Computed values

* γ′-Fe<sub>3</sub>NPd, O<sub>N</sub> defect, 12.5% O: DFT-PBE density of states N(E) averaged over approximately E<sub>F</sub> ± 0.4 eV 0.829 states/eV per atom, spin polarization near the Fermi level -66.31 %, cell spin magnetic moment 65.68 μB, maximum spin magnetic moment on a single atom 2.614 μB
* ZrB2 (Cmmm): DFT-PBE density of states N(E) averaged over approximately E<sub>F</sub> ± 0.4 eV 0.097 states/eV per atom
* cubic Laves phase CaRh<sub>2</sub>: DFT-PBEsol density of states N(E) averaged over approximately E<sub>F</sub> ± 0.4 eV 1.038 states/eV per atom
* Ag: DFT (LDA) density of states N(E) averaged over approximately E<sub>F</sub> ± 0.4 eV 0.271 states/eV per atom
* CaPtSi<sub>3</sub> (I4mm, #107): DFT-r2SCAN density of states N(E) averaged over approximately E<sub>F</sub> ± 0.4 eV 0.266 states/eV per atom
* MgRuSn<sub>4</sub> (I4/mcm, #140): DFT-r2SCAN (remark: doubtful) density of states N(E) averaged over approximately E<sub>F</sub> ± 0.4 eV 0.182 states/eV per atom
* Se<sub>8</sub>SnTaTi<sub>2</sub> (P2/m, #10), neutral V<sub>Se</sub> defect (site 3 of 4), 24-atom cell: PBE+D3(BJ) density of states N(E) averaged over approximately E<sub>F</sub> ± 0.4 eV 0.526 states/eV per atom
* CuFPSn (P4/mmm, #123), neutral V<sub>Cu</sub> defect, 32-atom cell: DFT-PBE density of states N(E) averaged over approximately E<sub>F</sub> ± 0.4 eV 0.173 states/eV per atom
* Ag3Sb (Pmm2), neutral Sb vacancy, 32-atom cell: revTPSS density of states N(E) averaged over approximately E<sub>F</sub> ± 0.4 eV 0.326 states/eV per atom
* HfN<sub>6</sub>Nb<sub>5</sub> (P-6m2, #187), C<sub>N</sub> defect (site 2 of 3), 5.56% C: DFT-PBEsol density of states N(E) averaged over approximately E<sub>F</sub> ± 0.4 eV 0.246 states/eV per atom
* C<sub>8</sub>MoSi<sub>7</sub> (R3m, #160), N<sub>C</sub> defect (site 5 of 8), 12.5% N: DFT-PBEsol density of states N(E) averaged over approximately E<sub>F</sub> ± 0.4 eV 0.218 states/eV per atom
* PtCu2 (Immm), Ni substituting for Pt, 11.1% Ni: DFT-PBE density of states N(E) averaged over approximately E<sub>F</sub> ± 0.4 eV 0.526 states/eV per atom
* cubic Laves phase Rh<sub>2</sub>Y, neutral V<sub>Rh</sub> defect, 24-atom cell: PW91 density of states N(E) averaged over approximately E<sub>F</sub> ± 0.4 eV 0.731 states/eV per atom
* Co<sub>3</sub>NiSi<sub>4</sub> (R3, #146), neutral V<sub>Si</sub> defect (next to 6 Co, 1 Ni and 6 Si), 32-atom cell: DFT-PBEsol (remark: doubtful: the average over energy may be far from the value at the Fermi level itself, and can even change the other way) density of states N(E) averaged over approximately E<sub>F</sub> ± 0.4 eV 0.356 states/eV per atom
* Ge<sub>2</sub>Ta (P3<sub>2</sub>12, #153), neutral V<sub>Ta</sub> defect, 27-atom cell: DFT-PBEsol density of states N(E) averaged over approximately E<sub>F</sub> ± 0.4 eV 0.331 states/eV per atom
* Si2Ge5C (P3m1), neutral C vacancy, 32-atom cell: GFN1-xTB (tight binding) density of states N(E) averaged over approximately E<sub>F</sub> ± 0.4 eV 0.247 states/eV per atom
* FeCo2Sn3 (Pmma): DFT-PBEsol density of states N(E) averaged over approximately E<sub>F</sub> ± 0.4 eV 0.925 states/eV per atom, spin polarization near the Fermi level -26.48 %, maximum spin magnetic moment on a single atom 1.706 μB
* Ta2NbN3 (P-6): rSCAN (remark: doubtful) density of states N(E) averaged over approximately E<sub>F</sub> ± 0.4 eV 0.136 states/eV per atom
* 2H-TaSe2 (P63/mmc), neutral O interstitial, 24-atom cell: rev-vdW-DF2 density of states N(E) averaged over approximately E<sub>F</sub> ± 0.4 eV 0.462 states/eV per atom
* CoNiSi<sub>4</sub> (Pmmn, #59), Zn<sub>Co</sub> defect, 1 in 4: DFT-PBE density of states N(E) averaged over approximately E<sub>F</sub> ± 0.4 eV 0.264 states/eV per atom
* CdPbSnTe<sub>3</sub> (P3m1, #156): DFT-PBEsol density of states N(E) averaged over approximately E<sub>F</sub> ± 0.4 eV 0.216 states/eV per atom
* BiN<sub>2</sub>STa (P-6m2, #187), Pb<sub>Bi</sub> defect, 1 in 6: DFT-PBEsol density of states N(E) averaged over approximately E<sub>F</sub> ± 0.4 eV 0.203 states/eV per atom
* Pt2CuIn (P4/mmm): WC density of states N(E) averaged over approximately E<sub>F</sub> ± 0.4 eV 0.282 states/eV per atom
* Hf<sub>2</sub>Se<sub>3</sub>Te (P3m1, #156), Sb<sub>Se</sub> defect (site 2 of 3), 1 in 12: PBE+D3(BJ) density of states N(E) averaged over approximately E<sub>F</sub> ± 0.4 eV 0.261 states/eV per atom
* HfN<sub>4</sub>TiZr<sub>2</sub> (Pmm2, #25), Bi<sub>Zr</sub> defect (site 2 of 2), 25% Bi: DFT-PBE density of states N(E) averaged over approximately E<sub>F</sub> ± 0.4 eV 0.397 states/eV per atom
* D019 Mg<sub>3</sub>Sn: DFT-PBE density of states N(E) averaged over approximately E<sub>F</sub> ± 0.4 eV 0.420 states/eV per atom
* Ge<sub>2</sub>La<sub>2</sub>PtZn (P-6m2, #187), neutral V<sub>La</sub> defect, 24-atom cell: AM05 density of states N(E) averaged over approximately E<sub>F</sub> ± 0.4 eV 0.617 states/eV per atom
* Al<sub>2</sub>CoNi (Fm-3m, #225): DFT-PBE density of states N(E) averaged over approximately E<sub>F</sub> ± 0.4 eV 0.534 states/eV per atom, spin polarization near the Fermi level -10.29 %, maximum spin magnetic moment on a single atom 0.617 μB
* Bi<sub>2</sub>MgSn (R3m, #160), neutral V<sub>Bi</sub> defect (next to 3 Mg and 1 Sn), 28-atom cell: PBE+D3(BJ) density of states N(E) averaged over approximately E<sub>F</sub> ± 0.4 eV 0.242 states/eV per atom
* Si<sub>3</sub>Ta<sub>5</sub> (Fmmm, #69), neutral V<sub>Ta</sub> defect (11-fold site), 32-atom cell: DFT-PBE density of states N(E) averaged over approximately E<sub>F</sub> ± 0.4 eV 0.357 states/eV per atom
* Bi<sub>3</sub>Co (Pnma, #62), In<sub>Bi</sub> defect (site 3 of 3), 8.33% In: DFT-PBE density of states N(E) averaged over approximately E<sub>F</sub> ± 0.4 eV 0.658 states/eV per atom
* SnGe4 (Cm), neutral Sn vacancy, 30-atom cell: DFT-PBE density of states N(E) averaged over approximately E<sub>F</sub> ± 0.4 eV 0.247 states/eV per atom